First-principles data

Mg2P2O7 (magnesium pyrophosphate) in P21/c, fixed Fe2P2O7 cell by MS1 -> computed band gap 6.08 eV